formula & symmetry & system & functional & electron affinity [eV] & measured \\
\hline
SnGeO4 & I41/a & (001) surface, 8.2 Å film & PBEsol+D3 & 6.76 & - \\
tetragonal SrTiO3 & - & (100) surface plane, 5.5 Å thick & HSE06 & 1.70 & SrTiO3 (Pm-3m): electron affinity 3.9 eV \\
LaSi2NbO8 & I-4m2 & (100) surface, 7.0 Å film & PBE0@PBE & 3.57 & - \\
4H-SiC & P63mc & (10-10) surface, 5.3 Å film, hydrogen-capped & RPBE+D3 & 1.85 & - \\